Calculated properties

orthorhombic Ba2SrTi3O9 (space group Cmmm) by r2SCAN => longest distance from Sr to its first shell of neighbours 2.809 Å
orthorhombic Sr2SnZrO6 (space group Amm2) by PBE => longest distance from Sr to its first shell of neighbours 2.999 Å
orthorhombic Ba2SrHfTi2O9 (space group Cmmm), -2% biaxial strain in the (001) plane by r2SCAN => longest distance from Sr to its first shell of neighbours 2.826 Å, strain normal to the (001) plane 1.299 %
orthorhombic Sr2OI2 (space group Ibam), -0.5% biaxial strain in the (100) plane by PBE => longest distance from Sr to its first shell of neighbours 2.394 Å, strain normal to the (100) plane 0.950 %
orthorhombic BaSrTiSnO6 (space group Pmmm), +2.4% biaxial strain in the (100) plane by LDA => longest distance from Sr to its first shell of neighbours 2.890 Å, strain normal to the (100) plane -1.392 %
brownmillerite Sr2In2O5 (space group Ima2) by r2SCAN => longest distance from Sr to its first shell of neighbours 2.813 Å
monoclinic SrZrNi4P4 (space group C2/m), -1% biaxial strain in the (100) plane by PBEsol => longest distance from Sr to its first shell of neighbours 3.056 Å, strain normal to the (100) plane 0.853 %
Sr2PdO3 (space group Immm), +3.6% biaxial strain in the (001) plane by PBE => longest distance from Sr to its first shell of neighbours 2.801 Å, strain normal to the (001) plane -1.557 %
Sr5Sb3O12 (space group P-1), +0.8% uniaxial strain along [010] by PBE => longest distance from Sr to its first shell of neighbours 3.099 Å, mean transverse strain -0.240 %
monoclinic Sr3CdFe2O6 (space group C2/m), -0.8% biaxial strain in the (100) plane by PBE => longest distance from Sr to its first shell of neighbours 2.731 Å, strain normal to the (100) plane 0.682 %
orthorhombic strontium magnesium tetrafluoride (SrMgF4) (space group Cmc2_1), +2% biaxial strain in the (001) plane by PBE => longest distance from Sr to its first shell of neighbours 2.973 Å, strain normal to the (001) plane -1.882 %
orthorhombic BST 50/50 (BaSrTi2O6) (space group Amm2), +2% biaxial strain in the (001) plane by PBEsol => longest distance from Sr to its first shell of neighbours 2.878 Å, strain normal to the (001) plane -1.049 %
orthorhombic Sr2TiPbO6 (space group Amm2), at 9 GPa by PBE => longest distance from Sr to its first shell of neighbours 2.898 Å, change in volume -7.766 %
SrSnO3 (space group Imma) by PBEsol => longest distance from Sr to its first shell of neighbours 2.590 Å
orthorhombic BaSrZr2O6 (space group Imm2), at 4 GPa by r2SCAN => longest distance from Sr to its first shell of neighbours 2.647 Å, change in volume -2.362 %
SrTiGeO5 (space group P21/c), -1.2% biaxial strain in the (001) plane by PBEsol => longest distance from Sr to its first shell of neighbours 2.626 Å, strain normal to the (001) plane 0.869 %
orthorhombic SrAl2TiO6 (space group Imm2), -2% biaxial strain in the (010) plane by PBE => longest distance from Sr to its first shell of neighbours 2.460 Å, strain normal to the (010) plane 2.327 %
triclinic cesium strontium bromide (CsSrBr3) (space group P1), at 1 GPa by PBE => longest distance from Sr to its first shell of neighbours 2.963 Å, change in volume -5.132 %
orthorhombic Sr2Cu3O5 (space group Immm) by PBEsol => longest distance from Sr to its first shell of neighbours 2.706 Å
monoclinic Sr2ZnTeO6 (space group C2/m), +1.5% biaxial strain in the (001) plane by PBEsol => longest distance from Sr to its first shell of neighbours 2.636 Å, strain normal to the (001) plane -1.109 %
monoclinic SrGa2As2 (space group P2_1/c), -1% biaxial strain in the (001) plane by PBEsol => longest distance from Sr to its first shell of neighbours 3.930 Å, strain normal to the (001) plane 0.889 %
orthorhombic Sr10Ge3Si3 (space group F222) by PBEsol => longest distance from Sr to its first shell of neighbours 3.406 Å
orthorhombic Sr2BiNbO6 (space group Pmm2), at 12 GPa by PBEsol => longest distance from Sr to its first shell of neighbours 2.509 Å, change in volume -14.35 %
orthorhombic BaSrAl8 (space group Cmmm), +1.6% uniaxial strain along [100] by PBE => longest distance from Sr to its first shell of neighbours 3.614 Å, mean transverse strain -0.285 %
orthorhombic SrAl2HfO6 (space group Imm2) by PBE => longest distance from Sr to its first shell of neighbours 2.515 Å
Sr3Zr3Co2Ni2 (space group Cm), +1% biaxial strain in the (100) plane by PBEsol => longest distance from Sr to its first shell of neighbours 3.262 Å, strain normal to the (100) plane -0.639 %
Sr6Ru2ZnO12 (space group C2/m), +1.2% biaxial strain in the (001) plane by PBEsol => longest distance from Sr to its first shell of neighbours 2.927 Å, strain normal to the (001) plane -0.917 %
SrHf5 (space group P2/m), +1.5% uniaxial strain along [010] by r2SCAN => longest distance from Sr to its first shell of neighbours 3.624 Å, mean transverse strain -0.344 %
SrCa3Zn2N4 (space group Amm2), +1.5% biaxial strain in the (001) plane by r2SCAN => longest distance from Sr to its first shell of neighbours 2.633 Å, strain normal to the (001) plane -0.578 %
orthorhombic SrCa3Si8 (space group C222), -3.6% uniaxial strain along [010] by r2SCAN => longest distance from Sr to its first shell of neighbours 3.303 Å, mean transverse strain 1.197 %
monoclinic SrNb2C2 (space group P2/m), -2% biaxial strain in the (001) plane by r2SCAN => longest distance from Sr to its first shell of neighbours 3.770 Å, strain normal to the (001) plane 1.343 %
orthorhombic Sr2Tl2NP (space group Pmmm), at 0.5 GPa by r2SCAN => longest distance from Sr to its first shell of neighbours 3.346 Å, change in volume -1.336 %